Simulation summary

Compound; Space group; System; experiment; Method; Calculated energy gap [eV]
montebrasite (LiAl(PO4)(OH)); -; -; -; r²SCAN+D4; 6.83
rock salt vanadium(II) oxide; #225; -; -; B3LYP; 3.50
rock salt potassium bromide; #225; -; band gap 7.4 eV (rock salt, mostly low-temperature values); MS2; 5.10
marcasite-type osmium diantimonide; -; on the r2SCAN structure; band gap 0.2 eV; HSE06 with spin-orbit coupling; 0.92